Q: What does DFT-r2SCAN give for LuBO3 (space group Pnma)?
A: The calculated electronic band gap is 5.47 eV.